First-principles data

[HSE06] Ba3Zr2O7 (I4/mmm): magnetic moment = 0.00 μB/atom
[r2SCAN] GaFeSb2 (I-42d): magnetic moment = 0.00 μB/atom
[rev-vdW-DF2] HfSiTe (P4/nmm): magnetic moment = 0.00 μB/atom
[HSE06] double perovskite LuNaCs2Br6: magnetic moment = 0.00 μB/atom
[r2SCAN] Pt2SbSe2 (P63/mmc): magnetic moment = 0.00 μB/atom
[r2SCAN] SnCs3F5 (Pm): magnetic moment = 0.00 μB/atom
[r2SCAN] B5SeS4 (R-3m): magnetic moment = 0.00 μB/atom
[vdW-DF-cx] SnPtBr8 (P2): magnetic moment = 0.00 μB/atom
[LDA] OsHfSi (F-43m): magnetic moment = 0.00 μB/atom
[HSEsol] Cu3BSe4 (I-42m): magnetic moment = 0.09 μB/atom
[r2SCAN] CoZrAs (P63mc): magnetic moment = 0.00 μB/atom
[r2SCAN] BiAgLi2 (Cmcm): magnetic moment = 0.00 μB/atom